HSE06 run on Si₂Y₃ (space group P4/mbm, #127), Gd incorporated on the Y sublattice (4-fold site), site fraction 1/18 finished: D(E) averaged from about 0.4 eV below to about 0.4 eV above EF = 0.549 states/eV per atom, electron spin polarization in an energy window around EF = 15.18 %, cell spin magnetic moment = 11.34 μB, largest local spin magnetic moment μ_spin = 7.370 μB